Compound; Space group; System; Functional; Remark; Result
CoZnO₂; R-3m; initial space group C2/m; DFT (PBEsol); -; formation energy per atom -0.9 eV/atom
NbTaC2; R-3m; on the lattice of HfTaC2; DFT (PBE); -; "electronic density of states near the Fermi level (within about 0.2 eV) 0.354 states/eV per atom; average vF 7.146 10⁵ m/s"
Zn₆S₂SeTe₃; Cm; -; SevenNet-0 (machine-learned potential); without LO-TO splitting; highest Γ-point phonon frequency 247 1/cm
Mg4SeTe3; P-4m2; +0.75% biaxial strain in the (100) plane; MACE-MPA-0 (machine-learned potential); -; lowest Γ-point phonon frequency excluding acoustic modes (imaginary reported as negative) 43.55 1/cm
ordered PtSe₁.₅Te₀.₅; P3m1; under biaxial strain of -1.6% in the (0001) plane; rev-vdW-DF2; -; "electronic density of states near the Fermi level (within about 0.2 eV) 0.545 states/eV per atom; elastic strain energy 4.309 meV per atom; average in-plane normal stress (+ tensile, − compressive) -2.038 GPa"
ordered LiTa₀.₅Nb₀.₅O₃; R-3; at p = 9 GPa; DFT (PBEsol); -; calculated direct gap Eg,dir 2.956 eV
RuAl2; I4/mmm; -0.5% biaxial strain in the (001) plane; MACE-MPA-0 (machine-learned potential); -; lowest Γ-point phonon frequency excluding acoustic modes (imaginary reported as negative) 231.5 1/cm
ordered MoS₀.₅Se₁.₅; -; two-dimensional structure, uniaxial Δa/a0 = -3%, with a the shortest lattice vector; LAK; doubtful; ionisation energy 5.4 eV
Si₄GeC₃; P-43m; +0.5% [111] uniaxial strain; DFT (PBE); -; "unit-cell parameter a 4.701 Å; calculated density 3.532 g cm⁻³; average nearest-neighbour interatomic distance 2.009 Å; shortest bond length from Ge to its first coordination sphere 2.226 Å; longest Ge–X distance (X = first-shell neighbor) 2.228 Å; ⟨ε⊥⟩ -0.090 %"
CaCdZnS₃; P3m1; under biaxial strain of +1% in the (0001) plane; DFT (PBE); -; (0001) out-of-plane strain -0.757 %
ordered NiGe₀.₅Si₀.₅; Pmc2₁; under biaxial strain of -3% in the (001) plane; DFT-LDA; -; "unit-cell parameter a 3.293 Å; unit-cell parameter b 5.411 Å; unit cell dimension c 5.329 Å; calculated density 7.628 g cm⁻³; average nearest-neighbour interatomic distance 2.268 Å; shortest bond length from Ni to its first coordination sphere 2.245 Å"
C; Fd-3m; +4.5% [001] uniaxial strain; DFT (PBEsol); -; "elastic strain energy 35.45 meV per atom; σ_uniaxial (tensile > 0) 45.05 GPa"